a-HfO2 with an OH site density of 6.7 sites/nm², reaction HfCl4 → HfCl3* + Cl* at a full inhibitor layer of benzoic acid (bound by PhCOOH + OH* → C7H5O2* + H2O; 5.0 per nm²), less one molecule per cell,, 1.19 nm² supercell, gas pressure 10 Pa by transition-state theory on HSE06-D3(BJ)//r2SCAN+rVV10 (remark: not checked against measurements; from a constrained structure, not a true saddle; one patch of a glass that a learned potential made; the product can fall back, so it assumes a further step that takes 1 s; the top may be a constrained point on the way into the layer; with estimated vibrations) -> log10(net TOF / s⁻¹) at 150 °C, without competing reactions -4.4, log10(net TOF / s⁻¹) at 250 °C, without competing reactions -6.1, log10(net TOF / s⁻¹) at 350 °C, without competing reactions -7.3
bare Ru(0001), reaction Ru(tmm)(CO)3 → C7H5O3Ru* + H* (by C-H scission; Ru(tmm)(CO)3 = tricarbonyl(trimethylenemethane)ruthenium) at a full inhibitor layer of acetone (bound by acetone → C3H5O* + ½ H2; 4.4 per nm²), 1.57 nm² cell, gas at 10 Pa by transition-state theory on rev-vdW-DF2//r2SCAN+rVV10 (remark: not checked against measurements; an unconfirmed saddle; assumes that the H is carried off; no path to this product was searched; the inhibitors move aside, over an unknown barrier; with estimated vibrations) -> log10(net TOF / s⁻¹) at 150 °C, without competing reactions -10.6, log10(net TOF / s⁻¹) at 250 °C, without competing reactions -8.9, log10(net TOF / s⁻¹) at 350 °C, without competing reactions -7.6
bare TiN(100) surface, reaction SiMe2(C2H4CF3)(NMe2) → SiMe2(C2H4CF3)* + NMe2* (SiMe2(C2H4CF3)(NMe2) = (dimethylamino)dimethyl(3,3,3-trifluoropropyl)silane), 1.16 nm² supercell, gas pressure 10 Pa by transition-state theory on optB88-vdW//r2SCAN+rVV10 (remark: r2SCAN+rVV10 missed its lab check on sticking probabilities; the product can fall back, so it assumes a further step that takes 1 s; with estimated vibrations) -> log10(net TOF / s⁻¹) at 150 °C, without competing reactions -10.3, log10(net TOF / s⁻¹) at 250 °C, without competing reactions -11.6, log10(net TOF / s⁻¹) at 350 °C, without competing reactions -12.6, log10(net TOF / s⁻¹) at 450 °C, without competing reactions -13.2
tungsten (110) surface with an ordered (2×1) oxygen adlayer in three-fold hollows at half-monolayer coverage, reaction Hf(NMe2)4 → Hf(NMe2)3* + NMe2* (Hf(NMe2)4 = tetrakis(dimethylamido)hafnium) at a full inhibitor layer of butanethiol (bound by BuSH → C4H9S* + ½ H2; 5.3 per nm²), 1.70 nm² supercell, gas pressure 10 Pa by transition-state theory on rev-vdW-DF2//r2SCAN+rVV10 (remark: not checked against measurements; from a constrained structure, not a true saddle; the final products' energy is unknown; with estimated vibrations) -> log10(net TOF / s⁻¹) at 150 °C, without competing reactions -80.9, log10(net TOF / s⁻¹) at 250 °C, without competing reactions -66.8, log10(net TOF / s⁻¹) at 350 °C, without competing reactions -57.2
methyl-terminated amorphous SiO2 with residual OH (2.8 Si-CH3 and 1.4 OH per nm²), a model of SiOCH, reaction O-H* + Ni(dmap)2 → O-Ni(dmap)* + Hdmap (Ni(dmap)2 = bis(1-dimethylamino-2-propoxo)nickel) at a full inhibitor layer of (dimethylamino)trimethylsilane (bound by SiMe3(NMe2) + H* → SiC3H9* + C2H7N; 0.7 per nm²), 1.45 nm² supercell, gas pressure 10 Pa by transition-state theory on optB88-vdW//r2SCAN+rVV10 (remark: not checked against measurements; an unconfirmed saddle; one patch of a glass that a learned potential made; the slab may have a lower form; with estimated vibrations) -> log10(net TOF / s⁻¹) at 150 °C, without competing reactions -4.9, log10(net TOF / s⁻¹) at 250 °C, without competing reactions -2.8, log10(net TOF / s⁻¹) at 350 °C, without competing reactions -1.5
clean Cu(100), reaction Ru(tmm)(CO)3 → Ru(tmm)(CO)2* + CO* (Ru(tmm)(CO)3 = tricarbonyl(trimethylenemethane)ruthenium) at a full inhibitor layer of (dimethylamino)trimethylsilane (bound by SiMe3(NMe2) → SiC5H14N* + ½ H2; 2.0 per nm²), less one molecule per cell,, 1.01 nm² supercell, gas pressure 10 Pa by transition-state theory on r2SCAN+rVV10 (remark: not checked against measurements; the product can fall back, so it assumes a further step that takes 1 s; with estimated vibrations) -> log10(net TOF / s⁻¹) at 150 °C, without competing reactions 4.2, log10(net TOF / s⁻¹) at 250 °C, without competing reactions 3.9, log10(net TOF / s⁻¹) at 350 °C, without competing reactions 2.5